First-principles data

Ni4TiSiO8 in F-43m by HSE -> largest on-site spin moment 1.691 μ_B
Co1 Ge1 Ni1 Si1 in No. 31 by GGA-PBE -> density of states within about 0.4 eV of the Fermi energy 0.378 states/eV per atom